DFT results

o-HfO$_2$ (Pca2$_1$), F incorporated on the O sublattice paired with Sc incorporated on the Hf sublattice, charge -1, spin 1/2, on the O site with 3 Hf at a mean 2.10 Å, about C1 symmetry, nucleus: Hf with 6 O at 2.06 to 2.34 Å and 1 F at 2.32 Å, with the most spin
functional: hybrid DFT (HSE06)
remark: hardly checked against measurements for such a metal; this charge is never the stable one; the electron may be partly the host's own; the orbital term is left out, and may be large; the isotropic part lacks core polarization
hafnium-177 hyperfine interaction tensor eigenvalue closest to zero: -1.66 MHz
intermediate-magnitude principal value of the ¹⁷⁷Hf hyperfine tensor: -4.02 MHz
largest-magnitude principal value of the ¹⁷⁷Hf hyperfine tensor: 15.2 MHz